Simulation summary

Task: estimate the ωB97X-D3(BJ) result for gaseous Ti(O)H⁺ (singlet, cation of: hydridooxotitanium).
Answer: Ti-O distance 1.540 Å, Ti-H distance 1.649 Å and H-Ti-O angle 100 degrees

Task: estimate the B3LYP-D4/C-PCM result for the first intermediate of Ti–O bond scission in Ti(OH)3-OTi(OH)3 (TiO2 cluster model) by aqueous H2PO4⁻ (3 further explicit waters, etchant at 1 mol/L, a path on which the metal first binds the new group; at this point: with the bond whole and a new group other than water on the metal).
Answer: Ti-O distance (bond to the leaving group) 1.796 Å

Q: What does ωB97X-D3(BJ) give for gaseous Ti(OMe)⁺ (triplet, cation of: methoxotitanium)?
A: The Ti-O distance is 1.720 Å.

Task: estimate the B3LYP-D4/C-PCM result for TiF3–OTi(OH)3 in aqueous solution (bond at the dash intact, prior to any attack).
Answer: Ti-O distance (bond to the leaving group) 1.740 Å

Q: What does B3LYP-D4/C-PCM give for the second transition state in the aqueous cleavage of the Ti-O bond of Ti(OH)3-OSi(OH)3 (a cluster model of a silicate of Ti) by HF with H3O⁺ (3 further explicit waters, etchant at 1 mol/L, its parts already together, a path on which the metal first binds the new group; at this point: H transfer)?
A: The Ti-O distance (bond to the leaving group) is 2.016 Å and the magnitude of the imaginary frequency is 559 cm-1.

Q: What does B3LYP-D4/C-PCM give for the second intermediate in the aqueous cleavage of the Ti-O bond of Ti(OH)3-OSi(OH)3 (a cluster model of a silicate of Ti) by HF with H3O⁺ (3 further explicit waters, etchant at 1 mol/L, its parts already together, a path on which the metal first binds the new group; at this point: with the bond whole and a new group other than water on the metal)?
A: The Ti-O distance (bond to the leaving group) is 2.074 Å, the Ti-F distance (new bond) is 1.838 Å and the angle between the new bond and the bond to the leaving group is 152 degrees.

Q: What does B3LYP-D4/C-PCM give for the first transition structure for scission of the Ti-O bond of TiF3-OTi(OH)3, a molecular model of TiO2, by the F⁻ ion in water (3 further explicit waters, etchant at 1 mol/L, a path on which the metal first binds the new group; at this point: Ti-F forms and H transfer)?
A: The Ti-O distance (bond to the leaving group) is 1.796 Å, the magnitude of the imaginary frequency is 110 cm-1, the Ti-F distance (forming bond) is 3.024 Å and the angle between the forming bond and the bond to the leaving group is 75 degrees.

Q: What does B3LYP-D4/C-PCM give for the second transition state in the aqueous cleavage of the Ti-O bond of Ti(OH)2F-OTi(OH)3 (a cluster model of TiO2) by H2O2 (keeping its O-O bond) (3 further explicit waters, etchant at 1 mol/L, a path on which the metal first binds the new group; at this point: H transfer)?
A: The Ti-O distance (bond to the leaving group) is 1.812 Å and the magnitude of the imaginary frequency is 494 cm-1.

Q: What does B3LYP-D4/C-PCM give for the first activated complex formed as H2SO4 splits the titanium–oxygen bond of Ti(OH)3-OTi(OH)3 (a cluster mimicking TiO2) in aqueous solution (3 further explicit waters, etchant at 1 mol/L, its parts already together, a path on which the metal first binds the new group; at this point: Ti-O forms)?
A: The Ti-O distance (bond to the leaving group) is 1.931 Å, the magnitude of the imaginary frequency is 31 cm-1, the Ti-O distance (forming bond) is 3.048 Å and the angle between the forming bond and the bond to the leaving group is 75 degrees.

Q: What does ωB97X-D3(BJ) give for the gas-phase protolysis Ti(N(CH3)2)4 + CH3OH → Ti(N(CH3)2)3(CH3O) + HN(CH3)2?
A: The Ti-O distance (new bond in the first product) is 1.82 Å, the Ti-O Mayer bond order (new bond in the first product) is 0.89, the Hirshfeld charge on the Ti in the first product is 0.53 e, the H-N distance (new bond in the second product) is 1.01 Å and the H-N Mayer bond order (new bond in the second product) is 0.98.

Task: estimate the ωB97X-D3(BJ) result for gaseous Ti(OiPr)2⁻ (doublet, anion of: diisopropoxotitanium).
Answer: Ti-O distance (center to ligand) 1.850 Å and O-Ti-O angle 179 degrees

Q: What does B3LYP-D4/C-PCM give for the first activated complex formed as HF splits the titanium–oxygen bond of TiF3-OTi(OH)3 (a cluster mimicking TiO2) in aqueous solution (3 further explicit waters, etchant at 1 mol/L, a path on which the metal first binds the new group; at this point: Ti-F forms and 2 H transfers)?
A: The Ti-O distance (bond to the leaving group) is 1.795 Å, the magnitude of the imaginary frequency is 67 cm-1, the Ti-F distance (forming bond) is 2.835 Å and the angle between the forming bond and the bond to the leaving group is 74 degrees.